Calculated properties

tetragonal Ni₂PtFeCr₂ [P4mm] by DFT-PBEsol => ρ_calc 11.24 g/cm³, mean nearest-neighbour distance 2.495 Å, lattice parameter along the a axis 2.543 Å, length of lattice vector c 10.79 Å, mean Cr-site bond distance (CN = 12) 2.530 Å
orthorhombic Ti₂HfGeO₈ [Cmmm], at the lattice parameters of HfSn₂GeO₈ by DFT (r2SCAN) => mean nearest-neighbour distance 1.986 Å, mean Ti-site bond distance (CN = 6) 2.021 Å
monoclinic AuLaZn₂Te₄ [P2/m], pressure: 1 GPa by PET-OMat-S (machine-learned potential) => cell volume per atom 27.5 Å³/atom
orthorhombic MoVB₂ [Amm2] by DFT-PBEsol => density of states N(E) averaged over approximately EF ± 0.2 eV 0.449 states/eV per atom, average band velocity magnitude at EF 4.599 10⁵ m/s
tetragonal SnMnSr [P4/nmm] by hybrid DFT (HSE06) => magnetic moment per atom 0.00 μ_B/atom
monoclinic ordered Cd₀.₅Hg₀.₅Se₀.₂₅Te₀.₇₅ [Cm] by DFT (r2SCAN) => ρ_calc 6.670 g/cm³, mean nearest-neighbour distance 2.757 Å, lattice parameter along the a axis 15.84 Å, lattice parameter b 9.155 Å, length of lattice vector c 9.156 Å, β (conventional cell) 125.3 degrees
cubic MnNaRbH₆ [F4̄3m] by WC (remark: doubtful) => directionally averaged hole effective mass (harmonic mean) 1.779 m_0
ReAu3Cu [C2/c] by DFT-PBEsol => ρ_calc 17.96 g/cm³, mean nearest-neighbour distance 2.720 Å, lattice parameter along the a axis 4.754 Å, lattice parameter b 14.06 Å, length of lattice vector c 4.766 Å, β (conventional cell) 102.5 degrees
Mn2Pd3Ag4Au2 [C2/m], spins alternating (001) planes by SCAN+rVV10 (remark: doubtful: it includes the strain energy of another functional's geometry) => energy referenced to the solution from a ferromagnetic initial guess 19.39 meV per Mn atom
tetragonal HfCe₂N₂S₂ [I4/mmm] by DFT (r2SCAN) (remark: doubtful: it includes the strain energy of another functional's geometry) => E_f -2.10 eV per atom
C10H8BCl2N2 [P-1], at 1 GPa by DFT (LDA) (remark: doubtful: the gap is so narrow that the bands may be crossed or inverted) => computed lowest direct band-gap energy E_dir 0.201 eV
orthorhombic NiCoTa [Cmcm] by DFT-PBEsol => Debye temperature from elastic constants 385.7 K
hexagonal Ag₂B [P6₃/mmc] by MACE-MPA-0 (machine-learned potential) => cell volume per atom 14.9 Å³/atom
rhombohedral CsSbTe₂ [R3m] by hybrid DFT (HSE06) => E_f -0.56 eV per atom
Mo3S2Se4 [Cm] by rev-vdW-DF2 => E_f -0.80 eV per atom
SnSe2 [R-3m], on the lattice of ZrSe2 by HSE06+D3 => mean nearest-neighbour distance 2.688 Å, mean Sn-site bond distance (CN = 6) 2.688 Å
monoclinic PtZnLu₂O₆ [C2/m] by DFT (r2SCAN) => E_f -2.40 eV per atom
orthorhombic ordered Fe₂Si₁.₅Ge₁.₅ [C222], under uniaxial strain of +1.5% in the [001] direction by DFT-PBEsol => cell volume per atom 12.6 Å³/atom
Ba2ScFeO6 [P4/mmm], spins parallel by BLYP => largest atomic spin magnetic moment 2.618 Bohr magnetons
tetragonal MnCaSb₂ [P4/nmm], +3% equibiaxial strain in (001) by DFT (r2SCAN) => lattice strain perpendicular to the (001) planes -2.064 %
hexagonal NaKRbAs [P6₃mc] by HSEsol => computed bandgap 0.64 eV
cubic RhFeMnGe [F4̄3m], -2.4% equibiaxial strain in (111) by PBEsol+DMFT => long-time d-shell moment in the paramagnet (maximum over sites) 3.380 Bohr magnetons, largest instantaneous d-electron local moment 3.572 Bohr magnetons
rhombohedral silver bismuth diselenide [R3̄m], pressure: 6 GPa by DFT (r2SCAN) => computed lowest direct band-gap energy E_dir 1.137 eV
tetragonal Fe₂RuPb₃O₉ [P4/mmm] by rMS-RPBEl (remark: doubtful: the cells may be in different spin or electronic states, so their differences needn't come from the stated change) => cell volume per atom 12.2 Å³/atom